First-principles data

| crystal | space group | system | functional | result |
|---|---|---|---|---|
| Lu$_{2}$O$_{2}$S | P$\bar{3}$m1 | temperature: 300 | r2SCAN meta-GGA | largest principal value of the r2SCAN BTE lattice thermal conductivity tensor at 300 K 17.05 W/m-K; r2SCAN-BTE orientationally averaged lattice thermal conductivity at 300 K in the isotopically pure limit 15.12 W/m-K; proportion of heat-carrying phonon scattering due to four-phonon interactions in an r2SCAN BTE calculation at 300 K 5 %; phonon MFP at 50% of cumulative κ$_{L}$ at 300 K from the Boltzmann transport equation with r2SCAN 55.9 nm |
| KMg$_{2}$BiTe | I4mm | temperature: 300 | r²SCAN+rVV10 | largest principal value of the r2SCAN BTE lattice thermal conductivity tensor at 300 K 1.68 W/m-K; minimum over directions of the lattice thermal conductivity κ$_{l}$ at 300 K from r2SCAN Boltzmann transport 0.61 W/m-K; lattice thermal conductivity anisotropy ratio κ$_{max}$/κ$_{min}$ at 300 K (BTE, r2SCAN) 2.75; r2SCAN-BTE orientationally averaged lattice thermal conductivity at 300 K in the isotopically pure limit 1.36 W/m-K; off-diagonal share of the lattice thermal conductivity at 300 K from r2SCAN Boltzmann transport 6 %; proportion of heat-carrying phonon scattering due to four-phonon interactions in an r2SCAN BTE calculation at 300 K 18 % |
| CaRh$_{2}$O$_{4}$ | Pnma | - | r2SCAN meta-GGA | largest principal value of the r2SCAN BTE lattice thermal conductivity tensor at 300 K 25.54 W/m-K; phonon MFP at 50% of cumulative κ$_{L}$ at 300 K from the Boltzmann transport equation with r2SCAN 43.3 nm; r2SCAN-BTE orientationally averaged lattice thermal conductivity at 300 K in the isotopically pure limit 14.33 W/m-K; proportion of heat-carrying phonon scattering due to four-phonon interactions in an r2SCAN BTE calculation at 300 K 19 % |
| Rb$_{3}$CuTiS$_{4}$ | C2 | temperature: 300 | r2SCAN meta-GGA | largest principal value of the r2SCAN BTE lattice thermal conductivity tensor at 300 K 0.75 W/m-K; minimum over directions of the lattice thermal conductivity κ$_{l}$ at 300 K from r2SCAN Boltzmann transport 0.28 W/m-K; lattice thermal conductivity anisotropy ratio κ$_{max}$/κ$_{min}$ at 300 K (BTE, r2SCAN) 2.66; r2SCAN-BTE orientationally averaged lattice thermal conductivity at 300 K in the isotopically pure limit 0.50 W/m-K; average frequency-normalised phonon linewidth at 300 K (Boltzmann transport, r2SCAN) 5.7 %; off-diagonal share of the lattice thermal conductivity at 300 K from r2SCAN Boltzmann transport 23 % |
| KY2PS2 | P-3m1 | temperature: 300 | r2SCAN meta-GGA | largest principal value of the r2SCAN BTE lattice thermal conductivity tensor at 300 K 7.19 W/m-K; r2SCAN-BTE orientationally averaged lattice thermal conductivity at 300 K in the isotopically pure limit 5.80 W/m-K; proportion of heat-carrying phonon scattering due to four-phonon interactions in an r2SCAN BTE calculation at 300 K 7 %; phonon MFP at 50% of cumulative κ$_{L}$ at 300 K from the Boltzmann transport equation with r2SCAN 25.2 nm |
| β-PtO$_{2}$ | Pnnm | temperature: 300 | r2SCAN meta-GGA | largest principal value of the r2SCAN BTE lattice thermal conductivity tensor at 300 K 192.20 W/m-K; r2SCAN-BTE orientationally averaged lattice thermal conductivity at 300 K in the isotopically pure limit 129.21 W/m-K; proportion of heat-carrying phonon scattering due to four-phonon interactions in an r2SCAN BTE calculation at 300 K 3 %; phonon MFP at 50% of cumulative κ$_{L}$ at 300 K from the Boltzmann transport equation with r2SCAN 154.0 nm |
| CaZn$_{2}$P$_{2}$ | P$\bar{3}$m1 | - | r2SCAN meta-GGA | largest principal value of the r2SCAN BTE lattice thermal conductivity tensor at 300 K 7.08 W/m-K; phonon MFP at 50% of cumulative κ$_{L}$ at 300 K from the Boltzmann transport equation with r2SCAN 49.3 nm; r2SCAN-BTE orientationally averaged lattice thermal conductivity at 300 K in the isotopically pure limit 6.53 W/m-K; proportion of heat-carrying phonon scattering due to four-phonon interactions in an r2SCAN BTE calculation at 300 K 7 %; ratio of polycrystalline to single-crystal lattice thermal conductivity for 50 nm grains at 300 K in r2SCAN 51 % |
| Na$_{2}$SrHgSb$_{2}$ | Pmc2$_{1}$ | temperature: 300 | r2SCAN meta-GGA | largest principal value of the r2SCAN BTE lattice thermal conductivity tensor at 300 K 0.49 W/m-K; minimum over directions of the lattice thermal conductivity κ$_{l}$ at 300 K from r2SCAN Boltzmann transport 0.32 W/m-K; lattice thermal conductivity anisotropy ratio κ$_{max}$/κ$_{min}$ at 300 K (BTE, r2SCAN) 1.54; r2SCAN-BTE orientationally averaged lattice thermal conductivity at 300 K in the isotopically pure limit 0.40 W/m-K; r2SCAN average phonon linewidth-to-frequency ratio at 300 K 6.6 %; proportion of the phonon thermal conductivity due to interband tunnelling at 300 K in r2SCAN 35 % |
| BaZrTe3 | Pnma | temperature: 300 | r2SCAN meta-GGA | largest principal value of the r2SCAN BTE lattice thermal conductivity tensor at 300 K 1.18 W/m-K; minimum over directions of the lattice thermal conductivity κ$_{l}$ at 300 K from r2SCAN Boltzmann transport 0.87 W/m-K; lattice thermal conductivity anisotropy ratio κ$_{max}$/κ$_{min}$ at 300 K (BTE, r2SCAN) 1.36; r2SCAN-BTE orientationally averaged lattice thermal conductivity at 300 K in the isotopically pure limit 1.05 W/m-K; r2SCAN average phonon linewidth-to-frequency ratio at 300 K 4.7 %; proportion of the phonon thermal conductivity due to interband tunnelling at 300 K in r2SCAN 30 % |
| LaCoN3 | C2/m | temperature: 300, grain: 50 | r2SCAN meta-GGA | largest principal value of the r2SCAN BTE lattice thermal conductivity tensor at 300 K 4.47 W/m-K; minimum over directions of the lattice thermal conductivity κ$_{l}$ at 300 K from r2SCAN Boltzmann transport 2.30 W/m-K; lattice thermal conductivity anisotropy ratio κ$_{max}$/κ$_{min}$ at 300 K (BTE, r2SCAN) 1.94; r2SCAN-BTE orientationally averaged lattice thermal conductivity at 300 K in the isotopically pure limit 3.06 W/m-K; average frequency-normalised phonon linewidth at 300 K (Boltzmann transport, r2SCAN) 3.0 %; off-diagonal share of the lattice thermal conductivity at 300 K from r2SCAN Boltzmann transport 6 % |
| SrLa2S2F4 | I4/mmm | - | r2SCAN meta-GGA | largest principal value of the r2SCAN BTE lattice thermal conductivity tensor at 300 K 4.05 W/m-K; phonon MFP at 50% of cumulative κ$_{L}$ at 300 K from the Boltzmann transport equation with r2SCAN 24.1 nm; r2SCAN-BTE orientationally averaged lattice thermal conductivity at 300 K in the isotopically pure limit 3.77 W/m-K; proportion of heat-carrying phonon scattering due to four-phonon interactions in an r2SCAN BTE calculation at 300 K 7 % |
| LiTaO$_{2}$ | R3m | temperature: 300 | r2SCAN meta-GGA | largest principal value of the r2SCAN BTE lattice thermal conductivity tensor at 300 K 37.01 W/m-K; minimum over directions of the lattice thermal conductivity κ$_{l}$ at 300 K from r2SCAN Boltzmann transport 7.85 W/m-K; lattice thermal conductivity anisotropy ratio κ$_{max}$/κ$_{min}$ at 300 K (BTE, r2SCAN) 4.71; r2SCAN-BTE orientationally averaged lattice thermal conductivity at 300 K in the isotopically pure limit 27.40 W/m-K; average frequency-normalised phonon linewidth at 300 K (Boltzmann transport, r2SCAN) 2.0 %; off-diagonal share of the lattice thermal conductivity at 300 K from r2SCAN Boltzmann transport 1 % |